Simulation summary

Compound & Symmetry & Case & Method & Remark & Result \\
\hline
a-Ga-Zn-O (cation ratio Ga:Zn = 2:1) & - & O atom (bonded to 3 Ga; 3.51 Å from the defect) at an O vacancy (charge 0; the missing O was bonded to 2 Ga and 1 Zn; nearest metals Ga at 1.4 Å, Ga at 1.7 Å, Zn at 2.3 Å, Ga at 3.1 Å and Ga at 3.1 Å) & HSE06 on r²SCAN geometries & such values missed their lab check; a learned potential made the glass & ¹⁷O quadrupolar coupling constant C_Q 5.85 MHz \\
the reaction BH3* + Br* → BH2* + HBr* on Mo(321) precovered with 6.3 Br per nm² & - & 1.11 nm² cell & r²SCAN+rVV10//rev-vdW-DF2 & not checked against measurements & ΔE of reaction with adsorbates at infinite separation 1.67 eV \\
monoclinic HfO2 & P21/c & Ta on Hf's site next to Y on Hf's site, charge +1, spin 1/2, about C1 symmetry, nucleus: O with 3 Hf at 2.03 to 2.15 Å, 2.76 Å from the atom with the most spin & r²SCAN on HSE06 geometries & in a test radical the isotropic part was over 25% off the all-electron value & ¹⁷O Fermi contact term -13.0 MHz; ¹⁷O dipolar hyperfine coupling T (A∥ = a_iso + 2T) -12.7 MHz \\
silicon (100) surface in the 2×1 reconstruction with one fluorine atom at each end of every dimer & - & etch step (*Si)2(*SiF)Si• + SF4(g) → (*Si)2(*SiF)SiF + SF3(g) (the dangling bond taking F from SF4), in-plane cell area of 1.18 nm² & r²SCAN+rVV10 & its k-points omit Γ, so the gap may be too wide & highest occupied level of the slab relative to the vacuum level before reaction -6.46 eV; pre-reaction lowest unoccupied energy level of the slab with respect to vacuum -5.38 eV \\
hydroxylated α-cristobalite SiO2(101) (single silanols, 4.9 OH/nm²) & - & O atom (in C9H24N3O3Zr; bonded to H and O) of the adsorbed product of the step O-Zr(NEtMe)3* + O3 → O-Zr(NEtMe)2(NMeCHMe-OOOH)* (earlier: Zr(NEtMe)4 binds at O-H and loses NEtMe as HNEtMe), areal coverage of 0.61 per square nanometer & HSE06 ΔSCF on r²SCAN+rVV10 geometries & not checked against measurements; the product may have lower forms; less sure, as electrons probably drifted into a level that the hole pulls down & O 1s binding energy shift relative to O bonded to O in gas-phase O3 -2.13 eV \\
monoclinic O2Zr & No. 14 & complex formed by magnesium incorporated on the zirconium sublattice and hydrogen in an interstitial position, charge 0, spin 1/2, about C1 symmetry, nucleus: Zr with 7 O at 2.08 to 2.19 Å, 2.08 Å from the atom with the most spin & DFT-HSE06 & this charge is never the stable one; the isotropic part is numerically unsure by about 3 MHz; the isotropic part lacks core polarization & zirconium-91 principal hyperfine coupling (smallest in magnitude) 12.4 MHz; intermediate-magnitude principal value of the ⁹¹Zr hyperfine tensor 13.8 MHz; A(⁹¹Zr) principal value (largest in magnitude) 14.5 MHz \\
amorphous mixed oxide of indium, gallium and zinc in the atomic proportions 1:1:4 & - & Zn atom (bonded to 5 O at 2.01 to 2.15 Å), melt-quench model no. 5, without defects & HSE06 on r²SCAN geometries & such values missed their lab check; a learned potential made the glass & C_Q(⁶⁷Zn) 18.8 MHz \\
4H-CSi & - & complex formed by germanium incorporated on the silicon sublattice and hydrogen in an interstitial position, at the k site of Si, total magnetic moment 1 μ_B for q = 0 and 0 μ_B for q = -1 & DFT-r2SCAN & one charge is never the lowest (negative U); the pair isn't bound at some charges; such values missed their lab check & emission FWHM at 0 K for electron capture in charge state 0 0.48 eV \\
a-In-Ga-O (cation ratio In:Ga = 1:5) & - & Ga atom (bonded to 4 O; 2.93 Å from the defect) at an O vacancy (charge +2; the missing O was bonded to 3 Ga; nearest metals Ga at 2.2 Å, Ga at 2.6 Å, Ga at 2.9 Å, Ga at 3.1 Å and Ga at 3.1 Å) & LAK on r²SCAN geometries & such values missed their lab check; a learned potential made the glass; the sign means little, as η is near 1 & ⁷¹Ga C_Q -12.4 MHz \\
HCOOH* → HCOO* + H* on Ru(0001) with 1.9 chd per nm² & - & 1.59 nm² cell, chd: 1,3-cyclohexadiene & harmonic transition-state theory on optB88-vdW//rev-vdW-DF2 & the same calculation in rev-vdW-DF2 missed its lab check on clean surfaces' barriers; any barrier to entering the layer is left out & common logarithm of the reaction probability per surface collision from the gas phase at 300 °C, layer blocking not included 0.0 \\
surface reaction Rh(hfac)(CO)2* -> Rh(hfac)(CO)* + CO* over the (211) facet of Rh precovered with 10.1 H per nm² & - & 1.78 nm² cell, hfac: hexafluoroacetylacetonate & harmonic transition-state theory on RPBE//rev-vdW-DF2 & may be too fast, as any rise to the separated fragments isn't counted; the reactant is unbound in this method, so this means little & log10 of the forward rate constant in s⁻¹ at 200 °C 12.4; log10 of the forward rate constant in s⁻¹ at 300 °C 12.5; log10 of the forward rate constant in s⁻¹ at 400 °C 12.6 \\
substitutional S on Al sites at the IrAl(110)/O-terminated α-quartz SiO2(0001) coincidence interface & - & Γ = 1/1.27 atoms/nm², 10:6 interface supercell, twisted by 0°, SiO2 lattice strained 1.4% and -0.6% & DFT-r2SCAN & not checked against measurements; an idealized interface, with no sites tried inside the SiO2; the partner has distorted; the host has moments that may be an artifact; the conductor would break within itself first; the fracture surfaces are metastable; the bare oxygen-rich face may have a lower form & free-surface segregation energy (substitutional, bulk IrAl reference, solute on the IrAl fracture face, negative = binding) -6.20 eV \\
α-GaN & - & complex formed by iron incorporated on the gallium sublattice and a nitrogen interstitial, charge +1, spin 5/2, about C1 symmetry, nucleus: Ga with 4 N at 1.94 to 1.95 Å, 3.16 Å from the atom with the most spin & DD-PBE0 on HSE06 geometries & a state with opposed spins is lower; not HSE06's ground state & C_Q(⁶⁹Ga) -5.06 MHz; ∫(ρ↑ − ρ↓) dV over the atom's Voronoi cell 0.008 electrons \\
Si dangling-bond defect of the Si_2O≡Si type near the interface of Al2O3 on Si(001) & - & 0.6 Å into the Si from interface 2, the lower (001) face of Si against Al2O3, total charge 0, reaction: Si-H → bare Si + H on a nearby anion & HISS & one path at one site in one model; the same calculation in HSE06 missed its lab check & activation energy of the forward reaction 2.41 eV; reverse activation energy 0.44 eV; reaction energy (negative = exothermic) 1.97 eV \\
carbon on oxygen's site with extra hydrogen near the interface of amorphous SiO2 on amorphous InGaZnO4, model 2 & - & d_int = 1.7 Å (in a-SiO2, from interface #1) & DFT-HSE06 & one site in one model; the passivant doesn't stay bonded at the defect & Hirshfeld spin population of the most spin-polarized atom, C, charge state +4 0.57 Bohr magnetons \\
gas-phase formation of WO(C2H5)F3 and Al(C2H5)2F from WOF4 and Al(C2H5)3 via ligand exchange & - & - & PW6B95-D3(BJ)//ωB97X-D3(BJ) & not checked against measurements & enthalpy of the singlet transition state for step 1 of 2 relative to the separated reactants at 298 K -40.5 kJ mol⁻¹ \\
anatase O2Ti & No. 141 & complex formed by nitrogen incorporated on the oxygen sublattice and yttrium incorporated on the titanium sublattice, charge -1, spin 1/2, about C2v symmetry, nucleus: N with 2 Ti at 1.97 Å and 1 Y at 2.34 Å, part of the defect and with the most spin & r²SCAN on HSE06 geometries & this charge is never the stable one; in a test radical the isotropic part was over 25% off the all-electron value & ¹⁴N isotropic hyperfine coupling constant 42.5 MHz; nitrogen-14 anisotropic hyperfine parameter (A∥ − a)/2 36.2 MHz \\
Ga- and P-codoped o-Hf0.5Zr0.5O2 (Pca2₁), Ga at 3.12% and P at 3.12% of the cation sublattice & - & relaxed lattice parameters and positions (zero stress), one Hf15Zr15GaPO64 SQS, no configurational averaging & DFT-r2SCAN & - & direction-averaged clamped-strain static permittivity 25.1; static dielectric tensor component ε_11 at fixed strain, with 1 along the long axis a 20.3; static relative permittivity ε_r along the b axis at constant strain 26.2; ε_cc(0) at fixed strain, c being the polar axis 28.8 \\
a-In-Ga-O (cation ratio In:Ga = 2:1) & - & O atom (bonded to 4 In; 3.59 Å from the defect) at interstitial H (charge -1; as a hydroxyl; nearest metals In at 2.8 Å, In at 2.8 Å, In at 3.0 Å, In at 3.0 Å and In at 3.2 Å) & LAK on r²SCAN geometries & such values missed their lab check; a learned potential made the glass; metals trap two of the electrons, and in HSE06 such forms are almost never as stable as charge +1; includes a lasting rearrangement of the glass & ¹⁷O quadrupolar coupling constant C_Q 2.32 MHz \\
clean wurtzite ZnO(10-10) & - & ordered monolayer of the amine C10H6F17N (R-NH2 → RNH2*, R = 1H,1H,2H,2H-perfluorodecyl), areal density 1.99 nm⁻², 1-molecule supercell & r²SCAN+rVV10 on rev-vdW-DF2 geometries & not checked against measurements & reaction energy per molecule relative to the uncoated surface and gas-phase molecules (negative = favorable) -2.47 eV \\
Ge-Si bond breaking by HF(aq) plus H3O⁺(aq) in SiGe modeled as a GeH(OH)2-SiH3 cluster & - & extra explicit H2O: 3, etchant: 1 mol/L, preassociated, mechanism: associative & PBE0-D3(BJ)/SMD//B3LYP-D4 & this method missed its lab check; ωB97M-V's barriers for Ge and SiGe are far above those from measured etch rates & maximum Gibbs energy rise from the reactants or any on- or off-path minimum to a later transition state at 25 °C 167.8 kJ mol⁻¹; log₁₀(k_TST/s⁻¹) per bond (25 °C, [preassociated etchant] = 1 M) -16.6 \\
gaseous P(OEt)3 & - & name: triethoxyphosphine & G0W0@ωB97X-D3(BJ)//ωB97X-D3(BJ) & not checked against measurements & IE of occupied level 19, numbered from the top with degenerate levels merged 20.6 eV; IE of occupied level 20, numbered from the top with degenerate levels merged 21.2 eV; IE of occupied level 21, numbered from the top with degenerate levels merged 24.3 eV; IE of occupied level 22, numbered from the top with degenerate levels merged 31.0 eV; IE of occupied level 23, numbered from the top with degenerate levels merged 32.5 eV \\
InGaZnO4 glass & - & reaction In-O + H2S → In-SH + H-O of one molecule with one In-O bond, at one 2.23 Å bond picked for a low transition state, with the attacked In bonded to 6 O, and the leaving O to 1 Ga, 2 Zn and 1 In at angles of 95°, 123° and 126° to the bond, in the product & r²SCAN+rVV10 & a learned potential made the glass; other bonds change too; the molecule falls apart with no barrier & Bader effective charge of the In being attacked 1.86 e; Bader charge of the leaving oxygen -1.27 e; q_Bader(S of the molecule) -0.46 e; transferred-H Bader charge 0.61 e \\
β-Ga2O3 & C2/m & Fe on Ga's site next to Zn on Ga's site, charge -1, spin 5/2, on the Ga site with 4 O at a mean 1.84 Å and the Ga site with 6 O at a mean 2.00 Å, about C1 symmetry, nucleus: O with 3 Ga at 1.86 to 2.08 Å and 1 Fe at 2.07 Å, 2.07 Å from the atom with the most spin & DD-PBE0 on HSE06 geometries & - & ¹⁷O Fermi contact term -9.86 MHz; ¹⁷O dipolar hyperfine coupling T (A∥ = a_iso + 2T) -2.88 MHz; C_Q(¹⁷O) -2.79 MHz; ∫(ρ↑ − ρ↓) dV over the atom's Voronoi cell 0.080 electrons \\
amorphous mixed oxide of indium, gallium and zinc in the atomic proportions 4:1:1 & - & In atom (neighbours O at 2.13, 2.13, 2.18, 2.21 and 2.23 Å; H at 1.86 Å; nearest metal Ga at 3.13 Å; 1.86 Å from the defect) at an O vacancy with one H 4.1 Å away (charge -1; as H on metal; the missing O was bonded to 3 In and 1 Ga; the metals nearest to the vacant site are In at 1.6 Å, In at 1.7 Å, In at 2.5 Å, In at 3.3 Å and In at 3.4 Å) & LAK ΔSCF on r²SCAN geometries & not checked against measurements; a learned potential made the glass; it may ionize in a larger cell; metals trap two of the electrons, and in HSE06 such forms are almost never as stable as charge +1; without the cell's charged background, about 0.2 eV higher per unit of positive charge & In 3d XPS binding energy shift vs. the mean over In atoms in the defect-free film -0.25 eV \\
β-MoSi2 & No. 180 & argon in an interstitial position & DFT-r2SCAN & this charge state isn't settled; may be far off, from a poor partition & QTAIM charge of the Ar atom with the defect in the +2 charge state -0.42 e; QTAIM charge of the Ar atom with the defect in the 0 charge state -0.39 e; QTAIM charge of the Ar atom with the defect in the -2 charge state -0.35 e \\
gaseous Ti(OMe)3(OSiMe3) & - & name: trimethoxo(trimethylsiloxo)titanium & G0W0@ωB97X-D3(BJ)//ωB97X-D3(BJ) & not checked against measurements & IE of occupied level 19, numbered from the top with degenerate levels merged 28.6 eV; IE of occupied level 20, numbered from the top with degenerate levels merged 30.1 eV \\
CoH(PF3)4* dissociation to Co(PF3)4* + H* on the (111) face of Si-terminated CoSi2 carrying 2.7 N(CH3)2 per nm² & - & A = 1.49 nm² & harmonic transition-state theory on optB88-vdW//rev-vdW-DF2 & the same calculation in rev-vdW-DF2 missed its lab check on clean surfaces' barriers; may be too fast, as any rise to the separated fragments isn't counted & log10 of the forward rate constant in s⁻¹ at 200 °C 13.0; log10 of the forward rate constant in s⁻¹ at 300 °C 13.1; log10 of the forward rate constant in s⁻¹ at 400 °C 13.1; common logarithm of the reaction probability per surface collision from the gas phase at 300 °C, layer blocking not included 0.0 \\
interstitial C near the interface of SiO2 on Si(001) (model 2) & - & 1.3 Å into the Si from interface 1, bonded to 3 Si at charge +1, bonded to 3 Si at charge -2 & DFT-HSE06 & one site in one model; the defect moves or rebonds away from this site & total spin magnetic moment (q = +1) 1 Bohr magnetons; minimum bond length at the C atom (C–Si bond), charge state +1 1.789 angstrom; IAO charge on the carbon atom (q = +1) -0.94 e; Hirshfeld spin population of the most spin-polarized atom, C, charge state +1 0.39 Bohr magnetons \\
HfF4(100) & - & ligand transfer F* + Ga(CH3)3 → CH3* + GaF(CH3)2, which hands CH3 to a top Hf atom (originally bonded to 6 F), 1.52 nm² cell & r²SCAN+rVV10 & - & transition-state Bader charge of the reacting Hf atom 2.81 e; transition-state Bader charge of the reacting F atom -0.76 e; transition-state Bader charge of the reacting Ga atom 1.44 e; transition-state Bader charge of the reacting C atom -0.52 e \\
near-interface Ga dangling bond backed by three N, Si3N4 on the polar faces of Al0.25Ga0.75N & - & 0.6 Å into the Al0.25Ga0.75N from interface 1, the metal face, (0001), of Al0.25Ga0.75N against Si3N4, total charge 0, reaction: Ga-H → bare Ga + H on a nearby anion & RPBE & one path at one site in one model; the products have a lower arrangement; not checked against measurements & reaction energy (negative = exothermic) 1.46 eV \\
clean (1-102)-oriented α-Al2O3 surface & - & reacted HBr (split into Br (on Al) and H (on O)), areal coverage of 0.82 per square nanometer & r²SCAN on r²SCAN+rVV10 geometries & other products may be lower & vacuum level with the adsorbate relative to that of the adsorbate-free surface 0.54 eV \\